Computed values

| Compound | Symmetry | Functional | Electrons per atom (filled shells, Ge 4p) | Band centre from the Fermi level (filled shells, Ge 4p) [eV] |
|---|---|---|---|---|
| Co3ZrGe2 | #12 | DFT (r2SCAN) | 3.1 | -3.96 |